Simulation summary

F1 In1 O5 Se2 [C2221, orthorhombic] was studied in HSE06, where its theoretical energy band gap equals 4.79 eV.